Computed values

When crystalline V3Al on amorphous ZrO2 with 7 O/nm² between them is calculated with r2SCAN (remark: a learned potential made the glass), the work function of the parted electrode is 4.944 eV and the unrelaxed work of separation is 2.645 J/m².
When the amorphous Al$_{2}$O$_{3}$/crystalline Nb$_{3}$Hf interface, with 2 O/nm² at the interface is calculated with r2SCAN (remark: a learned potential made the glass), the work function of the parted electrode is 4.394 eV and the unrelaxed work of separation is 2.754 J/m².
We ran r2SCAN on the amorphous Al$_{2}$O$_{3}$/crystalline BeNi interface (remark: a learned potential made the glass) and found that its work function of the parted electrode is 4.597 eV and its unrelaxed work of separation is 2.061 J/m².
When the amorphous ZrO$_{2}$/crystalline Ni$_{3}$Mo interface, with 4.5 O/nm² at the interface is calculated with r2SCAN (remark: a learned potential made the glass), the work function of the parted electrode is 5.622 eV and the unrelaxed work of separation is 2.619 J/m².
We ran r2SCAN on the amorphous HfO$_{2}$/Ru$_{3}$Co interface (remark: a learned potential made the glass) and found that its work function of the parted electrode is 4.520 eV and its unrelaxed work of separation is 1.974 J/m².
We ran r2SCAN on the amorphous ZrO$_{2}$/Nb$_{3}$Tl interface (remark: a learned potential made the glass) and found that its work function of the parted electrode is 3.891 eV and its unrelaxed work of separation is 1.499 J/m².
We ran r2SCAN on the amorphous ZrO$_{2}$/crystalline Al$_{3}$Mo interface, with 4.5 O/nm² at the interface (remark: a learned potential made the glass) and found that its work function of the parted electrode is 4.504 eV and its unrelaxed work of separation is 3.170 J/m².
When largely disordered PbTi on amorphous ZrO2 with 2 O/nm² between them is calculated with r2SCAN (remark: a learned potential made the glass), the work function of the parted electrode is 3.946 eV and the unrelaxed work of separation is 2.687 J/m².
When the amorphous HfO$_{2}$/W$_{3}$Ta interface is calculated with r2SCAN (remark: a learned potential made the glass), the work function of the parted electrode is 4.057 eV and the unrelaxed work of separation is 3.126 J/m².
When the amorphous HfO$_{2}$/largely disordered BeIr interface, with 4.5 O/nm² at the interface is calculated with r2SCAN (remark: a learned potential made the glass), the work function of the parted electrode is 4.963 eV.
We ran r2SCAN on the amorphous Al$_{2}$O$_{3}$/largely disordered Zr$_{3}$Tc interface, with 7 O/nm² at the interface (remark: a learned potential made the glass) and found that its work function of the parted electrode is 3.383 eV.
When the amorphous HfO$_{2}$/Y$_{3}$Al interface is calculated with r2SCAN (remark: a learned potential made the glass), the work function of the parted electrode is 3.003 eV.
When the amorphous Al$_{2}$O$_{3}$/OsRu interface is calculated with r2SCAN (remark: a learned potential made the glass), the work function of the parted electrode is 4.604 eV and the unrelaxed work of separation is 1.722 J/m².
We ran r2SCAN on the amorphous HfO$_{2}$/crystalline Nb$_{3}$Be interface (remark: a learned potential made the glass) and found that its work function of the parted electrode is 4.064 eV and its unrelaxed work of separation is 3.345 J/m².
We ran r2SCAN on the amorphous ZrO$_{2}$/crystalline Ir$_{3}$Tc interface (remark: a learned potential made the glass) and found that its work function of the parted electrode is 5.349 eV and its unrelaxed work of separation is 1.717 J/m².
We ran r2SCAN on the amorphous Al$_{2}$O$_{3}$/crystalline Zr$_{3}$TaC$_{4}$ interface, with 7 O/nm² at the interface (remark: a learned potential made the glass) and found that its work function of the parted electrode is 4.690 eV.
When the amorphous Al$_{2}$O$_{3}$/crystalline NbTiN$_{2}$ interface, with 2 O/nm² at the interface is calculated with r2SCAN (remark: a learned potential made the glass), the work function of the parted electrode is 4.519 eV and the unrelaxed work of separation is 2.671 J/m².
We ran r2SCAN on the amorphous ZrO$_{2}$/largely disordered CuTi interface, with 4.5 O/nm² at the interface (remark: a learned potential made the glass) and found that its work function of the parted electrode is 4.039 eV.
We ran r2SCAN on the amorphous HfO$_{2}$/LaZr interface (remark: a learned potential made the glass) and found that its work function of the parted electrode is 2.772 eV and its unrelaxed work of separation is 2.949 J/m².
When the amorphous HfO$_{2}$/AgMn interface is calculated with r2SCAN (remark: a learned potential made the glass), the work function of the parted electrode is 3.992 eV and the unrelaxed work of separation is 0.584 J/m².
We ran r2SCAN on the amorphous HfO$_{2}$/crystalline Ni$_{3}$Cd interface, with 2 O/nm² at the interface (remark: a learned potential made the glass) and found that its work function of the parted electrode is 4.820 eV and its unrelaxed work of separation is 1.983 J/m².
When the amorphous Al$_{2}$O$_{3}$/crystalline Nb$_{3}$W interface is calculated with r2SCAN (remark: a learned potential made the glass), the work function of the parted electrode is 4.561 eV and the unrelaxed work of separation is 2.965 J/m².
When the amorphous ZrO$_{2}$/crystalline Hf$_{3}$AlN$_{4}$ interface is calculated with r2SCAN (remark: a learned potential made the glass), the work function of the parted electrode is 4.703 eV and the unrelaxed work of separation is 2.006 J/m².
We ran r2SCAN on the amorphous ZrO$_{2}$/crystalline Hf$_{3}$Nb interface, with 2 O/nm² at the interface (remark: a learned potential made the glass) and found that its work function of the parted electrode is 3.907 eV and its unrelaxed work of separation is 4.080 J/m².
When Tc3Al on amorphous ZrO2 is calculated with r2SCAN (remark: a learned potential made the glass), the work function of the parted electrode is 4.212 eV and the unrelaxed work of separation is 2.426 J/m².
We ran r2SCAN on the amorphous HfSiO$_{4}$/largely disordered Be$_{3}$Sc interface (remark: a learned potential made the glass) and found that its work function of the parted electrode is 3.082 eV and its unrelaxed work of separation is 2.751 J/m².
When the amorphous Al$_{2}$O$_{3}$/crystalline HfScN$_{2}$ interface, with 4.5 O/nm² at the interface is calculated with r2SCAN (remark: a learned potential made the glass), the work function of the parted electrode is 4.978 eV.
When the amorphous Al$_{2}$O$_{3}$/crystalline CdW interface, with 7 O/nm² at the interface is calculated with r2SCAN (remark: a learned potential made the glass), the work function of the parted electrode is 4.881 eV and the unrelaxed work of separation is 1.933 J/m².
We ran r2SCAN on the amorphous ZrO$_{2}$/Os$_{3}$Fe interface (remark: a learned potential made the glass) and found that its work function of the parted electrode is 4.841 eV and its unrelaxed work of separation is 2.203 J/m².
We ran r2SCAN on the amorphous HfSiO$_{4}$/crystalline WN interface, with 2 O/nm² at the interface (remark: a learned potential made the glass) and found that its work function of the parted electrode is 4.871 eV and its unrelaxed work of separation is 2.140 J/m².
We ran r2SCAN on the amorphous HfO$_{2}$/crystalline Zr$_{3}$Hf interface, with 2 O/nm² at the interface (remark: a learned potential made the glass) and found that its work function of the parted electrode is 3.729 eV and its unrelaxed work of separation is 3.626 J/m².
We ran r2SCAN on crystalline NbWC2 on amorphous ZrO2 with 7 O/nm² between them (remark: a learned potential made the glass) and found that its work function of the parted electrode is 5.634 eV.